First-principles data

LAK with a full core hole on r2SCAN geometries gives an O atom (neighbours Ga at 1.83 Å (which has 4 O), Ga at 1.83 Å (4 O), Zn at 2.00 Å (5 O)) in amorphous Ga-Zn oxide (Ga:Zn = 1:2) (defect-free, quenched sample 4, 1 eV broadening, energy scale calibrated to ZnO's measured peak) (remark: not checked against measurements; a learned potential made the glass) a peak cross-section of the O K-edge absorption (1st of 3 peaks) of 1.19 Mb, a peak cross-section of the O K-edge absorption (2nd of 3 peaks) of 0.59 Mb and a peak cross-section of the O K-edge absorption (3rd of 3 peaks) of 0.50 Mb.

LAK with a full core hole on r2SCAN geometries predicts that the mean spectrum of 8 random O atoms in amorphous In-Ga-Zn-O (In:Ga:Zn = 3:2:1) (quenched sample no. 8, free of defects, convolved with a 1 eV broadening function, energies calibrated on the observed peak of ZnO) (remark: not checked against measurements; a learned potential made the glass) has a peak cross-section of the O K-edge absorption (1st of 2 peaks) of 0.94 Mb and a peak cross-section of the O K-edge absorption (2nd of 2 peaks) of 0.82 Mb.

r2SCAN with a full core hole predicts that an O atom (neighbours Ga at 1.83 Å (which has 4 O), Ga at 1.88 Å (4 O), Ga at 1.90 Å (4 O)) in amorphous oxide of Ga and Zn in the atomic ratio 1:1 (quenched sample no. 6, free of defects, convolved with a 1 eV broadening function, energies calibrated on the observed peak of ZnO) (remark: not checked against measurements; a learned potential made the glass) has a peak cross-section of the O K-edge absorption (1st of 3 peaks) of 1.03 Mb, a peak cross-section of the O K-edge absorption (2nd of 3 peaks) of 0.78 Mb and a peak cross-section of the O K-edge absorption (3rd of 3 peaks) of 0.97 Mb.

LAK with a full core hole on r2SCAN geometries predicts that an O atom (neighbours Zn at 2.02 Å (which has 5 O), In at 2.17 Å (5 O), In at 2.18 Å (5 O), Zn at 2.29 Å (4 O); 2.66 Å from the defect) at an O vacancy (charge 0; the missing O was bonded to 2 In and 2 Zn; nearest metals In at 1.7 Å, In at 2.0 Å, Zn at 2.1 Å, Zn at 2.5 Å and In at 3.6 Å) in amorphous oxide of In and Zn in the atomic ratio 1:1 (broadened by 1 eV, energy scale aligned to the experimental peak of ZnO) (remark: not checked against measurements; a learned potential made the glass) has a peak cross-section of the O K-edge absorption (1st of 2 peaks) of 0.96 Mb and a peak cross-section of the O K-edge absorption (2nd of 2 peaks) of 0.75 Mb.

r2SCAN with half a core hole predicts that an O atom (neighbours Zn at 1.96 Å (which has 4 O), Zn at 2.00 Å (5 O), In at 2.14 Å (4 O), In at 2.42 Å (6 O)) in amorphous oxide of In and Zn in the atomic ratio 2:1 (quenched sample no. 7, free of defects, convolved with a 1 eV broadening function, energies calibrated on the observed peak of ZnO) (remark: not checked against measurements; a learned potential made the glass) has a peak cross-section of the O K-edge absorption (1st of 3 peaks) of 1.02 Mb, a peak cross-section of the O K-edge absorption (2nd of 3 peaks) of 0.91 Mb and a peak cross-section of the O K-edge absorption (3rd of 3 peaks) of 0.75 Mb.

r2SCAN with a full core hole gives an O atom (neighbours Ga at 1.81 Å (which has 4 O), In at 2.10 Å (6 O), In at 2.11 Å (6 O); 3.83 Å from the defect) at an O vacancy (charge +2; the missing O was bonded to 1 In and 2 Ga; nearest metals Ga at 1.8 Å, Ga at 2.2 Å, In at 2.7 Å, Ga at 3.5 Å and Ga at 3.5 Å) in amorphous oxide of In and Ga in the atomic ratio 1:2 (broadened by 1 eV, energy scale aligned to the experimental peak of ZnO) (remark: not checked against measurements; a learned potential made the glass; includes a lasting rearrangement of the glass) a peak cross-section of the O K-edge absorption (1st of 2 peaks) of 1.18 Mb and a peak cross-section of the O K-edge absorption (2nd of 2 peaks) of 0.90 Mb.

r2SCAN with half a core hole predicts that an O atom (neighbours In at 2.09 Å (which has 5 O), In at 2.11 Å (6 O), In at 2.15 Å (6 O)) in amorphous oxide of In and Zn in the atomic ratio 5:1 (quenched sample no. 4, free of defects, convolved with a 1 eV broadening function, energies calibrated on the observed peak of ZnO) (remark: not checked against measurements; a learned potential made the glass) has a peak cross-section of the O K-edge absorption (1st of 2 peaks) of 0.98 Mb and a peak cross-section of the O K-edge absorption (2nd of 2 peaks) of 1.01 Mb.

LAK with a full core hole on r2SCAN geometries gives an O atom (neighbours Zn at 1.93 Å (which has 3 O), Zn at 2.02 Å (4 O), In at 2.10 Å (5 O), In at 2.25 Å (6 O); 2.25 Å from the defect) at an O vacancy (charge +2; the missing O was bonded to 1 In and 3 Zn; nearest metals Zn at 1.9 Å, Zn at 2.1 Å, In at 2.6 Å, Zn at 2.9 Å and Ga at 3.3 Å) in amorphous InGaZnO4 (cooled at 270 K/ps) (1 eV broadening, energy scale calibrated to ZnO's measured peak) (remark: not checked against measurements; a learned potential made the glass; includes a lasting rearrangement of the glass) a peak cross-section of the O K-edge absorption (1st of 4 peaks) of 1.01 Mb, a peak cross-section of the O K-edge absorption (2nd of 4 peaks) of 0.81 Mb, a peak cross-section of the O K-edge absorption (3rd of 4 peaks) of 0.79 Mb and a peak cross-section of the O K-edge absorption (4th of 4 peaks) of 0.43 Mb.

r2SCAN with a full core hole predicts that an O atom (neighbours Ga at 1.89 Å (which has 5 O), In at 2.11 Å (5 O), In at 2.27 Å (6 O), In at 2.40 Å (6 O)) in amorphous oxide of In and Ga in the atomic ratio 2:1 (quenched sample no. 8, free of defects, convolved with a 1 eV broadening function, energies calibrated on the observed peak of ZnO) (remark: not checked against measurements; a learned potential made the glass) has a peak cross-section of the O K-edge absorption (1st of 3 peaks) of 1.03 Mb, a peak cross-section of the O K-edge absorption (2nd of 3 peaks) of 0.77 Mb and a peak cross-section of the O K-edge absorption (3rd of 3 peaks) of 0.64 Mb.

r2SCAN with a full core hole gives an O atom (neighbours Ga at 1.81 Å (which has 4 O), Zn at 1.89 Å (4 O), Zn at 1.98 Å (5 O)) in amorphous In-Ga-Zn-O (In:Ga:Zn = 1:4:1) (quenched sample no. 5, free of defects, convolved with a 1 eV broadening function, energies calibrated on the observed peak of ZnO) (remark: not checked against measurements; a learned potential made the glass) a peak cross-section of the O K-edge absorption (1st of 4 peaks) of 1.12 Mb, a peak cross-section of the O K-edge absorption (2nd of 4 peaks) of 0.80 Mb, a peak cross-section of the O K-edge absorption (3rd of 4 peaks) of 0.46 Mb and a peak cross-section of the O K-edge absorption (4th of 4 peaks) of 0.36 Mb.

r2SCAN with half a core hole gives an O atom (neighbours Ga at 1.88 Å (which has 4 O), Zn at 1.93 Å (4 O), Zn at 2.09 Å (4 O), Zn at 2.10 Å (4 O); 1.54 Å from the defect) at an O vacancy (charge +2; the missing O was bonded to 1 Ga and 3 Zn; nearest metals Zn at 1.8 Å, Zn at 2.1 Å, Zn at 2.3 Å, Ga at 2.5 Å and Zn at 3.2 Å) in amorphous Ga-Zn oxide (Ga:Zn = 1:5) (1 eV broadening, energy scale calibrated to ZnO's measured peak) (remark: not checked against measurements; a learned potential made the glass) a peak cross-section of the O K-edge absorption (the only peak) of 1.17 Mb.

LAK with a full core hole on r2SCAN geometries gives an O atom (neighbours Zn at 2.02 Å (which has 5 O), In at 2.18 Å (6 O), In at 2.25 Å (6 O), In at 2.25 Å (6 O)) in amorphous In-Ga-Zn oxide (In:Ga:Zn = 3:1:1) (defect-free, quenched sample 7, 1 eV broadening, energy scale calibrated to ZnO's measured peak) (remark: not checked against measurements; a learned potential made the glass) a peak cross-section of the O K-edge absorption (1st of 2 peaks) of 1.42 Mb and a peak cross-section of the O K-edge absorption (2nd of 2 peaks) of 0.71 Mb.

r2SCAN with half a core hole predicts that an O atom (neighbours Zn at 1.87 Å (which has 4 O), Ga at 1.90 Å (3 O), In at 2.04 Å (5 O); 3.27 Å from the defect) at an O vacancy (charge 0; the missing O was bonded to 2 Ga and 1 Zn; nearest metals Zn at 1.6 Å, Ga at 1.7 Å, Ga at 2.3 Å, Ga at 2.8 Å and Zn at 3.7 Å) in amorphous In-Ga-Zn-O (In:Ga:Zn = 1:2:1) (broadened by 1 eV, energy scale aligned to the experimental peak of ZnO) (remark: not checked against measurements; a learned potential made the glass) has a peak cross-section of the O K-edge absorption (1st of 3 peaks) of 0.88 Mb, a peak cross-section of the O K-edge absorption (2nd of 3 peaks) of 0.95 Mb and a peak cross-section of the O K-edge absorption (3rd of 3 peaks) of 0.50 Mb.

r2SCAN with half a core hole predicts that an O atom (neighbours In at 2.01 Å (which has 6 O), In at 2.10 Å (6 O), In at 2.11 Å (6 O)) in amorphous In-Ga-Zn-O (In:Ga:Zn = 10:1:1) (quenched sample no. 7, free of defects, convolved with a 1 eV broadening function, energies calibrated on the observed peak of ZnO) (remark: not checked against measurements; a learned potential made the glass) has a peak cross-section of the O K-edge absorption (1st of 5 peaks) of 0.89 Mb, a peak cross-section of the O K-edge absorption (2nd of 5 peaks) of 0.87 Mb, a peak cross-section of the O K-edge absorption (3rd of 5 peaks) of 0.78 Mb, a peak cross-section of the O K-edge absorption (4th of 5 peaks) of 0.54 Mb and a peak cross-section of the O K-edge absorption (5th of 5 peaks) of 0.56 Mb.

r2SCAN with a full core hole gives an O atom (neighbours Ga at 1.85 Å (which has 4 O), In at 2.09 Å (5 O), In at 2.14 Å (5 O)) in amorphous In-Ga-Zn-O (In:Ga:Zn = 2:3:1) (quenched sample no. 7, free of defects, convolved with a 1 eV broadening function, energies calibrated on the observed peak of ZnO) (remark: not checked against measurements; a learned potential made the glass) a peak cross-section of the O K-edge absorption (1st of 5 peaks) of 0.93 Mb, a peak cross-section of the O K-edge absorption (2nd of 5 peaks) of 0.68 Mb, a peak cross-section of the O K-edge absorption (3rd of 5 peaks) of 0.75 Mb, a peak cross-section of the O K-edge absorption (4th of 5 peaks) of 0.44 Mb and a peak cross-section of the O K-edge absorption (5th of 5 peaks) of 0.40 Mb.

r2SCAN with a full core hole predicts that an O atom (neighbours Ga at 1.87 Å (which has 4 O), Ga at 1.93 Å (4 O), Ga at 2.01 Å (4 O); 1.69 Å from the defect) at an O vacancy (charge +2; the missing O was bonded to 3 Ga; nearest metals Ga at 1.7 Å, Ga at 2.1 Å, Ga at 2.2 Å, Ga at 2.4 Å and Ga at 3.2 Å) in amorphous oxide of In and Ga in the atomic ratio 1:5 (broadened by 1 eV, energy scale aligned to the experimental peak of ZnO) (remark: not checked against measurements; a learned potential made the glass) has a peak cross-section of the O K-edge absorption (1st of 2 peaks) of 1.67 Mb and a peak cross-section of the O K-edge absorption (2nd of 2 peaks) of 0.78 Mb.